Computed values

According to HSE06, a (110) slab of ZnScY₂ (space group P4mm, No. 99) (7.3 Å thick film) has a DOS near EF (about ±0.2 eV) of 1.224 states/eV per atom.
At the r2SCAN+SOC level, the (110) surface of Ba5Ga (space group P4/mmm) (11.7 Å film) shows a DOS near EF (about ±0.2 eV) of 1.525 states/eV per atom.
According to PBEsol, a (10-10) slab of W₃V₃Ge₂ (space group R32, No. 155) (9.8 Å thick film) has a DOS near EF (about ±0.2 eV) of 0.834 states/eV per atom.
According to PBEsol, the (100) surface of W3Al8 (space group C2/m) (13.4 Å film) has a DOS near EF (about ±0.2 eV) of 0.487 states/eV per atom.
According to PBEsol, a (110) slab of InHf₅ (space group P4/mmm, No. 123) (8.8 Å thick film) has a DOS near EF (about ±0.2 eV) of 1.244 states/eV per atom.
At the HSE06 level, a (010) slab of BiSn₅Se₆ (space group C2/m, No. 12) (18.6 Å thick film) shows a DOS near EF (about ±0.2 eV) of 0.247 states/eV per atom.
According to PBEsol, the (110) surface of Fe4ZnGa (space group C2/m) (14.0 Å film) has a DOS near EF (about ±0.2 eV) of 0.670 states/eV per atom.
According to BLYP, In₂AuNiPd (space group P3m1, No. 156) has a DOS near EF (about ±0.2 eV) of 0.464 states/eV per atom.
At the HISS level, a (100) slab of Zn₂Pt₂La (space group I4/mmm, No. 139) (8.0 Å thick film) (remark: doubtful) shows a DOS near EF (about ±0.2 eV) of 0.369 states/eV per atom.
According to HSE06, a (11-20) slab of Al₂CuRu₃ (space group P-3m1, No. 164) (6.3 Å thick film) has a DOS near EF (about ±0.2 eV) of 0.737 states/eV per atom.
At the r2SCAN+D3(BJ)-ATM+SOC level, a (001) slab of HgPd (space group P2₁3, No. 198) (13.0 Å thick film) shows a DOS near EF (about ±0.2 eV) of 0.288 states/eV per atom.
At the r²SCAN level, a (100)-cut slab of Cu₇Ag (roughly 7 Å in thickness, outermost Ag sites occupied by Ni) (remark: doubtful) shows a DOS near EF (about ±0.2 eV) of 0.347 states/eV per atom.